DFT results

compound & space group & case & method & remark & formation energy [eV] \\
\hline
ordered WS$_{1.5}$Se$_{0.5}$ & Imm2 & neutral interstitial O, 24-atom supercell, referenced to the pure elements & r2SCAN+D3(BJ) & - & -0.08 \\
zirconium osmium arsenide (ZrOsAs) & P31m & neutral interstitial C, 27-atom supercell, referenced to the pure elements & MS-PBEl & doubtful: it includes the strain energy of another functional's geometry & 1.25 \\